First-principles data

[PBEsol] Ag2CuAl (P4/mmm), P = 16 GPa: lattice constant a = 3.867 Å, lattice constant c = 3.601 Å, density = 9.444 g/cm³, mean distance to the nearest neighbour = 2.642 Å, shortest distance from Al to its first shell of neighbours = 2.642 Å, longest distance from Al to its first shell of neighbours = 2.734 Å
[PBE] HfZrGe2O8 (C222), on the lattice of HfZrMo2O8: mean distance to the nearest neighbour = 2.003 Å, mean distance from the Ge site to its 6 nearest neighbours = 2.004 Å
[PBEsol] BiNiO3 (R3c), under biaxial strain of +0.8% in the (0001) plane: volume = 11.2 Å³/atom
[r2SCAN] Cu12AlZnBi2 (P-6m2), -0.8% [11-20] uniaxial strain: density of states within about 0.4 eV of the Fermi level = 0.301 states/eV per atom
[AM05] Mg10GeBi (C2), (001)-plane biaxial strain: +2.4%, cell clamped out of plane: calculated band gap = 0.00 eV
[CHGNet 0.3.0 (machine-learned potential)] W3MoO12 (Pmmm), +1% uniaxial strain along [100]: energy relative to the unstrained cell = 2.190 meV/atom, uniaxial stress, positive in tension = 5.032 GPa
[PBE] YC2 (I4/mmm): density = 5.565 g/cm³, mean distance to the nearest neighbour = 2.190 Å, lattice constant a = 2.839 Å, lattice constant c = 8.363 Å, mean distance from the C site to its 10 nearest neighbours = 2.437 Å; vs observed: YC2 (CaC2 type, I4/mmm): density 4.528 g/cm³
[PBEsol] Sn2Si3Ge5 (I-4m2), +2.4% biaxial strain in the (001) plane: volume = 24.5 Å³/atom